Computed values

chalcopyrite BeP2Sn, neutral missing Be atom, Be-rich limit by r²SCAN → defect formation energy 3.61 eV
Nb15SiB16 (Cmm2) by r²SCAN → energy of formation -0.74 eV/atom
O6PbSr2Te (C2/m, no. 12) by HSE → calculated least direct gap 4.08 eV, calculated band gap with spin-orbit coupling 3.15 eV, density 6.60 g/cm³
AsCa2I (R-3m, no. 166), (0001) face by r²SCAN → adsorption energy of whole H2 in r2SCAN -0.11 eV
BaO12Sr3Zr4 (Pm, no. 6) by r²SCAN → calculated band gap 4.12 eV
U2Tc (Cmmm) by r²SCAN → shear modulus 44 GPa, Young's modulus 120 GPa
Ag2Cs2SnTe4 (C222, no. 21) by the study of doping limits (r2SCAN+rVV10, against HSE06's band edges) → p-type doping limit above the valence-band top 0.43 eV
KCaI3 (Cmcm) by r²SCAN → energy of formation -1.81 eV/atom